Calculated properties

trigonal INaO₆V (P312, trigonal) | DFT (r2SCAN) | 3d orbital population per V atom (occupied states) 2.9 | barycentre of the filled part of the V 3d band referenced to the valence band edge E_v -3.70 eV | 5p orbital population per I atom (occupied states) 1.4 | barycentre of the filled part of the I 5p band referenced to the valence band edge E_v -7.71 eV | 2p orbital population per O atom (occupied states) 4.8 | barycentre of the filled part of the O 2p band referenced to the valence band edge E_v -3.95 eV
monoclinic CrO₇P₂Zn (P2₁/c, monoclinic) | r2SCAN+U | 3d orbital population per Zn atom (occupied states) 9.9 | barycentre of the filled part of the Zn 3d band referenced to the valence band edge E_v -6.56 eV | 3d orbital population per Cr atom (occupied states) 4.4 | barycentre of the filled part of the Cr 3d band referenced to the valence band edge E_v -1.60 eV | 3p orbital population per P atom (occupied states) 1.0 | barycentre of the filled part of the P 3p band referenced to the valence band edge E_v -7.81 eV
monoclinic Ge₂KTe₄ (Cm, monoclinic) | r2SCAN+rVV10 | 3p orbital population per K atom (occupied states) 6.0 | barycentre of the filled part of the K 3p band referenced to the valence band edge E_v -13.67 eV | 4s orbital population per Ge atom (occupied states) 1.5 | barycentre of the filled part of the Ge 4s band referenced to the valence band edge E_v -8.56 eV | 4p orbital population per Ge atom (occupied states) 2.4 | 5s orbital population per Te atom (occupied states) 1.8
cubic AgAu₄Bi (F4̄3m, cubic) | DFT (r2SCAN) | 6p orbital population per Bi atom (occupied states) 3.3 | bismuth 6p band centre (filled states only, Fermi level at zero) -3.16 eV